ordered ZnSe$_{0.25}$S$_{0.75}$ (P-43m), Sn substituting for Zn (Sn$_{Zn}$), an ordered alloy, with the pure elements as reservoirs by rev-vdW-DF2 with HSE06 band edges (remark: not checked against measurements) => formation energy ΔE$_{f}$ with the Fermi level at the center of the bandgap 2.06 eV, lowest-formation-energy charge state at midgap 0.00 e
a-In–Ga–Zn–O with cation ratio In:Ga:Zn = 2:3:1, O atom (bonded to 1 In and 3 Ga; 3.82 Å from the defect) at interstitial H (charge +1; as a hydroxyl; nearest metals Zn at 2.3 Å, Ga at 2.6 Å, In at 2.6 Å, In at 2.7 Å and Ga at 2.9 Å) by r²SCAN (remark: such values missed their lab check; a learned potential made the glass) => C_Q (e²qQ/h) of ¹⁷O 3.86 MHz, quadrupolar asymmetry parameter η$_{Q}$ 0.04
wurtzite GaN, F-S pair (F$_{N}$–S$_{N}$), net spin 0 μB at charge +3 and 1 μB at charge +2, in a metastable form at charge +3 by HISS (remark: one charge is never the lowest (negative U); the pair isn't bound at some charges; this method missed its lab check) => trap level E$_{t}$ − E$_{v}$ (3+/2+) 2.57 eV, trap depth E$_{c}$ − E$_{t}$ (3+/2+) 1.49 eV
solution-phase reaction H$_{3}$PO$_{4}$ + Ge(OH)$_{2}$(GeH$_{3}$)(OGeH$_{3}$) → P(O)(OH)$_{2}$(OGe(OH)$_{2}$(GeH$_{3}$)) + GeH$_{3}$(OH) (solvent: water), undissociated molecules at 1 mol/L in pure water, no explicit solvent by r²SCAN-D4/SMD//B3LYP-D4 (remark: checked against only a few measurements) => Gibbs free energy change for the reaction at 25 °C -10.4 kJ/mol
α-cristobalite SiO$_{2}$(101) slab terminated by 4.9 single Si–OH groups per nm² of surface, etch step (*NH)SiF2(CH3) + HCl(g) → *NH2 + SiClF2(CH3)(g) (HCl breaking the last Si-N back bond), 1.63 nm² cell by r²SCAN+rVV10 (remark: this method missed its lab check on barriers; a higher saddle may lie on the way; the saddle covers only a later part of the step; the saddle covers only part of the step) => E$_{a}$,rev (from adsorbed products) 0.54 eV
V_O–2H complex near the Al$_{2}$O$_{3}$/GaN(0001) interface, 0.8 Å into the amorphous Al2O3 from interface 1, the Ga face, (0001), of GaN against Al2O3 by HISS (remark: one site in one model; a lower structure may be missing; the passivant doesn't stay bonded at the defect; a nearby site is lower; a lower state of another sort isn't counted; not checked against measurements) => dissociation energy into 2 free H atoms, Fermi level at the VBM of GaN 7.64 eV
c-In$_{2}$O$_{3}$, N-Zn pair (N$_{O}$–Zn$_{In}$), charge +3, C1 symmetry, local vibrational mode: the 3rd highest of 3 by HSE06 at r²SCAN's lattice (remark: its lab check passed, but had no case like this) => ω$_{harm}$ 695 1/cm
bulk solid FeCl$_{2}$ (C2/m), etch reaction FeCl2(s) + HI(g) → FeClI(g) + HCl(g) by r²SCAN+rVV10 => energy change of the overall reaction per etched atom 2.06 eV
amorphous indium gallium zinc oxide (In:Ga:Zn = 2:1:2 in atomic ratio) with interstitial oxygen, mean over sites by DD-PBE0 + transition-state theory with r²SCAN prefactors (remark: a learned potential made the glass; not checked against measurements; it may sooner change its charge at most sites; a lower hop is often missed) => log10 of the O-O bond-switching rate per second to another O pair over the lowest barrier, charge 0, T = 100 °C -6.4, log10 of the O-O bond-switching rate per second to another O pair over the lowest barrier, charge 0, T = 250 °C -0.8, log10 of the O-O bond-switching rate per second to another O pair over the lowest barrier, charge 0, T = 400 °C 2.3
a-In–Ga–Zn–O with cation ratio In:Ga:Zn = 1:3:6, Ga atom (bonded to 4 O; 3.58 Å from the defect) at an O vacancy (charge +2; the missing O was bonded to 4 Zn; nearest metals Zn at 2.4 Å, Zn at 2.8 Å, Zn at 3.0 Å, Zn at 3.1 Å and Ga at 3.6 Å) by LAK on r²SCAN geometries (remark: such values missed their lab check; a learned potential made the glass; includes a lasting rearrangement of the glass) => ⁷¹Ga quadrupolar coupling constant C_Q 17.7 MHz
Cu$_{3}$Al (Pmmn), free-standing [001] NW (diameter 0.64 nm), with the a axis shorter than b, 12 atoms per repeat, as Al3Cu9, 300 K, current along the wire, by projection on atomic spheres by r²SCAN (remark: partly reconstructed from the ideal cut; another spin state competes) => proportion of the total ballistic conductance G$_{bal}$ on atoms with reduced coordination 92.0 %
reaction CH3OH* → CH3* + OH* on Ir(211) precovered with 1.6 (MeCp) per nm², 1.82 nm² cell by optB88-vdW//rev-vdW-DF2 (remark: not checked against measurements) => ΔE$_{r}$ (each adsorbed species calculated separately) -1.06 eV
HfC (Fm-3m), Sc substituting for Hf (Sc$_{Hf}$), rich limits set by the pure elements or spontaneous vacancies, ignoring other compounds by r²SCAN (remark: not checked against measurements) => Sc impurity formation energy in the Hf-rich limit, referenced to bulk Sc 0.21 eV, Sc impurity formation energy in the C-rich limit, referenced to bulk Sc -1.24 eV
AlN(10-10) surface with every topmost Al capped by one OH and every topmost N by one H, Mo atom (bonded to 2 O and 2 Cl, and to 2 O of the surface) of intact adsorbed MoO2Cl2, coverage 1.08 per nm² by r²SCAN on r²SCAN+rVV10 geometries (remark: the surface is metastable, as it has a lower form) => net Bader charge of the molybdenum atom in the ground state 2.57 e
amorphous form of Ga$_{2}$O$_{3}$, O atom (bonded to 3 Ga; 2.92 Å from the defect) at an O vacancy holding one H (charge -1; as H on metal; the missing O was bonded to 3 Ga; nearest metals Ga at 1.5 Å, Ga at 1.8 Å, Ga at 2.2 Å, Ga at 3.3 Å and Ga at 3.4 Å) by HSE06 on r²SCAN geometries (remark: such values missed their lab check; a learned potential made the glass; metals trap two of the electrons) => C_Q (e²qQ/h) of ¹⁷O 6.08 MHz
diamond cubic Si (Fd-3m), Au-Mn pair (Au$_{Si}$–Mn$_{i}$), charge +1, spin 3/2, about C3v symmetry, nucleus: Si with 4 Si at 2.35 to 2.37 Å, 6.08 Å from the atom with the most spin, mean of 6 alike by HSE (remark: may be spin-contaminated; sensitive to the k-mesh; the isotropic part lacks core polarization) => smallest-magnitude principal value of the ²⁹Si hyperfine tensor 3.41 MHz, ²⁹Si hyperfine parameter A$_{2}$ (principal values ordered by magnitude) 3.64 MHz, silicon-29 hyperfine interaction along the principal axis of strongest coupling 7.32 MHz
ordered Hf$_{0.5}$Zr$_{0.5}$O$_{2}$ (Pc), Ta-H pair (Ta$_{Hf}$–H$_{i}$), polar orthorhombic phase, Hf and Zr in alternate (001) planes, charge +1, spin 1/2, about C1 symmetry, nucleus: O with 1 Ta at 2.13 Å, 2 Zr at 2.16 to 2.26 Å, 1 Hf at 2.26 Å and 1 H at 2.43 Å, 2.13 Å from the atom with the most spin by HSE (remark: this charge is never the stable one) => ¹⁷O A$_{iso}$ 1.57 MHz, axial component of the ¹⁷O hyperfine tensor, (A∥ − A$_{iso}$)/2 -4.04 MHz, eQV_zz/h at the ¹⁷O nucleus 0.95 MHz, electric field gradient asymmetry parameter 0.35, Voronoi spin population of the atom 0.039 electrons, PAW-sphere p spin population of the atom 0.008 electrons
reaction Ni(dmap)2* → Ni(CH3N(CH3)CHCH(CH3)O)(dmap)* + H* on Ni/Si-terminated NiSi(111) precovered with 3.9 CH3 per nm², 1.54 nm² cell, dmap: 1-dimethylamino-2-propoxide by harmonic transition-state theory on optB88-vdW//rev-vdW-DF2 (remark: the same calculation in rev-vdW-DF2 missed its lab check on clean surfaces' barriers; a bond is so stretched that an adsorbate may be little more than its pieces; the layer rearranges into a higher form than its reference, and a lower one may exist; may be too fast, as any rise to the separated fragments isn't counted) => log10 of the forward rate coefficient in s⁻¹ at 200 °C -7.4, log10 of the forward rate coefficient in s⁻¹ at 300 °C -3.7, log10 of the forward rate coefficient in s⁻¹ at 400 °C -1.1
bare GaAs(110), band of the Mo-Cl stretch of Cl bonded to Mo (one mode per cell) at the reacting site after the step MoO2Cl2 → MoO2Cl* + Cl*, 1.4 nm² cell by GGA-PBEsol (remark: not checked against measurements; the product may have lower forms) => IR intensity per cell with the field normal to the surface 38 km/mol
α-Ga2O3 (R-3c) with Ta on 6.25% of the Ga sites (2.6×10²¹ cm⁻³), periodic array of neutral dopants, at the undoped r2SCAN lattice, no spin-orbit coupling by TASK on r²SCAN geometries (remark: the same calculation in HSE06 missed its lab check; dopant states pin the Fermi level, so the carrier count is an estimate) => computed doping-induced band gap change between the host-like band edges 0.245 eV
hexagonal La2O3 (P-3m1), Hf on La's site next to a vacancy of O, charge -3, spin 1, on the O site with 4 La at a mean 2.39 Å, about Cs symmetry, nucleus: La with 6 O at 2.40 to 3.03 Å, 3.69 Å from the atom with the most spin, mean of 2 alike by r²SCAN on HSE06 geometries (remark: hardly checked against measurements for such a metal; the ground state is unsure; the orbital term is left out, and may be large; the isotropic part lacks core polarization) => A$_{iso}$(¹³⁹La) 122 MHz, ¹³⁹La dipolar hyperfine term A$_{dip}$ (A∥ = A$_{iso}$ + 2A_dip) 9.27 MHz
Ti$_{5}$Si$_{3}$ (P6$_{3}$/mcm), S diffusing interstitially, at the highest saddle for diffusion along [001], S next to 3 Ti by r²SCAN (remark: rough, from a coarse k-mesh) => defect relaxation volume 16.2 Å³
gas-phase reaction AlMeCl2(CO) → AlMeCl2 + CO by a collision-limit estimate on r²SCAN-D4//PBE0-D3(BJ) (remark: not checked against measurements) => log10 of an upper bound on the high-pressure rate constant in s⁻¹ at 200 °C 12.4
CHCCC* → CCCC* + H* on Al/Ru-terminated RuAl(110) by rev-vdW-DF2 (remark: not checked against measurements) => ΔE$_{r}$ (each adsorbed species calculated separately) -0.07 eV